crystal; symmetry; case; functional; result
AlBN2; Pmn2_1; -1% equibiaxial strain in (001); r2SCAN; "longest N bond length in the first coordination shell 1.861 Å; lattice strain Δd/d0 of the (001) planes 0.643 %"
ordered Sc0.25Ga0.25Al0.5N; Pm; -1.5% equibiaxial strain in (100); r2SCAN; "longest N bond length in the first coordination shell 2.119 Å; lattice strain Δd/d0 of the (100) planes 1.329 %"
Ga2NSb; Pmc2_1; -; r2SCAN; longest N bond length in the first coordination shell 2.086 Å
Ge2N2O; Cmc21; -1% uniaxial strain along [010]; r2SCAN; "longest N bond length in the first coordination shell 1.830 Å; ⟨ε⊥⟩ 0.120 %"
scandium indium nitride Sc2InN3; Immm; +0.8% equibiaxial strain in (010); r2SCAN; "longest N bond length in the first coordination shell 2.357 Å; lattice strain Δd/d0 of the (010) planes -0.593 %"
Sc2InAlN4; Pm; -2% uniaxial strain along [010]; r2SCAN; "longest N bond length in the first coordination shell 2.205 Å; ⟨ε⊥⟩ 0.757 %"
GaAl3N3As; Pm; under uniaxial strain of +0.8% in the [100] direction; r2SCAN; "longest N bond length in the first coordination shell 2.147 Å; ⟨ε⊥⟩ -0.180 %"
MoN2F4; P-1; -; r²SCAN+rVV10; longest N bond length in the first coordination shell 1.093 Å
ordered Sc0.5In0.25Ga0.25N; Amm2; under uniaxial strain of -1.2% in the [100] direction; r2SCAN; "longest N bond length in the first coordination shell 2.166 Å; ⟨ε⊥⟩ 0.369 %"
CBrN; Pmmn; -; HSE06+D3; longest N bond length in the first coordination shell 1.157 Å
Sc2AlN3; Immm; at 10 GPa; PBEsol; "longest N bond length in the first coordination shell 2.204 Å; ΔV/V -4.056 %"
GaAl2N3; Imm2; -; r2SCAN; longest N bond length in the first coordination shell 1.961 Å
scandium zirconium nitride Sc2ZrN3; Immm; under uniaxial strain of -1% in the [010] direction; r2SCAN; "longest N bond length in the first coordination shell 2.278 Å; ⟨ε⊥⟩ 0.197 %"
B4N3P; Cm; -0.5% biaxial strain in the (001) plane; r2SCAN; "longest N bond length in the first coordination shell 1.699 Å; lattice strain Δd/d0 of the (001) planes 0.193 %"
RuN2; Pnnm; -; r2SCAN; longest N bond length in the first coordination shell 1.331 Å
ordered Ga0.25Al0.75N; C2/m; -3% equibiaxial strain in (001); r2SCAN; "longest N bond length in the first coordination shell 2.110 Å; lattice strain Δd/d0 of the (001) planes 1.944 %"